Calculated properties

Calculations on wurtzite-stannite Cu2MnGeS4 with r²SCAN and PBEsol+U yield a second-order elastic constant C44 of 25.6 GPa, a second-order elastic constant C55 of 24.8 GPa and a second-order elastic constant C66 of 26.7 GPa.

Calculations on GaGeAsSe [No. 156] (at 600 kelvin) with r²SCAN+rVV10 yield a median speed of the phonons responsible for heat conduction along the easiest heat-flow direction of 1.9 km/s and a median phonon lifetime (heat-carrying modes, κ_max direction) of 19 ps.

With r²SCAN+U, we obtain for Ca2Mo3O8 [P63mc] (at 300 K) a median mean free path Λ of thermal energy carriers of 48 nm, a median group velocity vg of the heat carriers of 2.7 km/s and a thermal-conductivity-weighted median phonon lifetime of 15 ps.

With r2SCAN, we obtain for HgCd5O6 [No. 12] (at 300 kelvin) a median mean free path Λ of thermal energy carriers of 26 nm, a median group velocity vg of the heat carriers of 2.2 km/s and a thermal-conductivity-weighted median phonon lifetime of 9.7 ps.